{"compound": "CaNi2Ga", "space_group": "P63/mmc", "system": "(10-10) surface, 10.6 Å film", "method": "MACE-MPA-0 (machine-learned potential)", "surface energy [J/m²]": 1.4}
{"compound": "VP4", "space_group": "C2/m", "system": "(001) surface, 19.5 Å film", "method": "r2SCAN", "surface energy [J/m²]": 1.4}
{"compound": "Ru2Al3", "space_group": "I4/mmm", "system": "(110) surface, 8.7 Å film", "method": "r2SCAN+rVV10", "remark": "doubtful: it includes the strain energy of another functional's geometry", "surface energy [J/m²]": 2.5}
{"compound": "UGe3", "space_group": "Pm-3m, No. 221", "system": "(111) surface, 4.8 Å slab", "method": "PBEsol+SOC", "surface energy [J/m²]": 1.5}
{"compound": "Cs2NH5", "space_group": "Cm, No. 8", "system": "(010) surface, 10.9 Å slab", "method": "BLYP+D3(BJ)", "surface energy [J/m²]": 0.3}
{"compound": "AlZn2Pt5", "space_group": "Pbam, No. 55", "system": "(100) surface, 10.8 Å slab", "method": "PET-OMat-S (machine-learned potential)", "surface energy [J/m²]": 1.6}
{"compound": "Ni2SeTe2", "space_group": "P-1, No. 2", "system": "(001) surface, 9.9 Å slab", "method": "r2SCAN", "remark": "doubtful: the cells may differ in a second way, such as a distortion that only some of them made, so their differences needn't come from the stated change", "surface energy [J/m²]": 0.0}
{"compound": "InBi", "space_group": "P63mc", "system": "(11-20) surface, 9.5 Å film", "method": "PBEsol", "surface energy [J/m²]": 0.3}
{"compound": "BaAl2Ge2", "space_group": "I4/mmm", "system": "(100) surface, 6.4 Å film", "method": "HSE06", "remark": "doubtful: it includes the strain energy of another functional's geometry", "surface energy [J/m²]": 0.8}
{"compound": "Cr4W", "space_group": "I4/m, No. 87", "system": "(110) surface, 9.2 Å slab", "method": "LDA", "remark": "doubtful: it includes the strain energy of another functional's geometry", "surface energy [J/m²]": 3.7}
{"compound": "NbZrO4", "space_group": "C2/m, No. 12", "system": "(001) surface, 6.4 Å slab", "method": "HSE06", "remark": "doubtful: it includes the strain energy of another functional's geometry", "surface energy [J/m²]": 1.1}
{"compound": "InAg8", "space_group": "I4/mmm, No. 139", "system": "(001) surface, 8.3 Å slab", "method": "mBEEF", "remark": "doubtful: it includes the strain energy of another functional's geometry", "surface energy [J/m²]": 0.8}
{"compound": "In3Pt2Ca3", "space_group": "P-62m, No. 189", "system": "(10-10) surface, 19.1 Å slab", "method": "r2SCAN+SOC", "surface energy [J/m²]": 0.9}
{"compound": "SrTe3", "space_group": "P-421m, No. 113", "system": "(100) surface, 11.6 Å slab", "method": "PBEsol", "surface energy [J/m²]": 0.2}
{"compound": "RhSrBaGe", "space_group": "R3m, No. 160", "system": "(11-20) surface, 8.6 Å slab", "method": "r2SCAN+SOC", "surface energy [J/m²]": 0.6}
{"compound": "Sr4YTe5", "space_group": "I4/m", "system": "(110) surface, 21.7 Å film", "method": "PBEsol", "surface energy [J/m²]": 0.5}
{"compound": "ZnFeTa4", "space_group": "P4/mcc, No. 124", "system": "(101) surface, 3.9 Å slab", "method": "HSE06", "remark": "doubtful: it includes the strain energy of another functional's geometry", "surface energy [J/m²]": 2.6}
{"compound": "Pt2LaMg2", "space_group": "I4/mmm, No. 139", "system": "(100) surface, 8.1 Å slab", "method": "HSE06", "remark": "doubtful: it includes the strain energy of another functional's geometry", "surface energy [J/m²]": 1.1}
{"compound": "CdBaO2", "space_group": "Pnma, No. 62", "system": "(001) surface, 17.9 Å slab", "method": "SevenNet-l3i5 (machine-learned potential)", "surface energy [J/m²]": 0.7}
{"compound": "Au2PdSn", "space_group": "I-4m2", "system": "(100) surface, 6.1 Å film", "method": "MACE-MPA-0 (machine-learned potential)", "surface energy [J/m²]": 0.8}
{"compound": "Al2CuPd", "space_group": "Fm-3m, No. 225", "system": "(110) surface, 12.7 Å slab", "method": "PBEsol", "surface energy [J/m²]": 1.3}
{"compound": "Sn2Au4La3", "space_group": "C2/m, No. 12", "system": "(010) surface, 4.7 Å slab", "method": "HSE06", "remark": "doubtful: it includes the strain energy of another functional's geometry", "surface energy [J/m²]": 1.0}
{"compound": "ScY4Sb5", "space_group": "I4/m, No. 87", "system": "(100) surface, 4.8 Å slab", "method": "HSE06", "remark": "doubtful: it includes the strain energy of another functional's geometry", "surface energy [J/m²]": 0.8}
{"compound": "L12 Cu3Ag", "space_group": "Pm-3m, No. 221", "system": "(111) surface, 6.4 Å slab", "method": "rev-vdW-DF2", "remark": "doubtful: it includes the strain energy of another functional's geometry", "surface energy [J/m²]": 1.4}
{"compound": "NbRb2Cl6", "space_group": "Fm-3m, No. 225", "system": "(111) surface, 5.7 Å slab", "method": "PBEsol", "surface energy [J/m²]": 0.1}
{"compound": "ZnKP", "space_group": "P63/mmc, No. 194", "system": "(11-20) surface, 6.1 Å slab", "method": "GAM", "remark": "doubtful: it includes the strain energy of another functional's geometry", "surface energy [J/m²]": 0.5}
{"compound": "GaRu2V2", "space_group": "Cmcm, No. 63", "system": "(110) surface, 11.9 Å slab", "method": "r2SCAN+SOC", "remark": "doubtful: it includes the strain energy of another functional's geometry", "surface energy [J/m²]": 2.9}
{"compound": "InRu2Y3", "space_group": "P4/mmm, No. 123", "system": "(110) surface, 9.7 Å slab", "method": "PBEsol", "surface energy [J/m²]": 1.4}
{"compound": "WHfS4", "space_group": "P21, No. 4", "system": "(001) surface, 11.7 Å slab", "method": "PET-OMat-S+D3(BJ) (machine-learned potential)", "surface energy [J/m²]": 1.1}
{"compound": "europium dicarbide", "space_group": "I4/mmm, No. 139", "system": "(100) surface, 5.7 Å slab", "method": "r2SCAN", "surface energy [J/m²]": 1.1}
{"compound": "Cd3Zn2SeTe4", "space_group": "R3m", "system": "(11-20) surface, 8.8 Å film", "method": "rev-vdW-DF2", "remark": "doubtful: it includes the strain energy of another functional's geometry", "surface energy [J/m²]": 0.3}
{"compound": "AlZn4Pd5", "space_group": "P4/mmm, No. 123", "system": "(110) surface, 4.4 Å slab", "method": "HSE12s", "remark": "doubtful: it includes the strain energy of another functional's geometry", "surface energy [J/m²]": 1.2}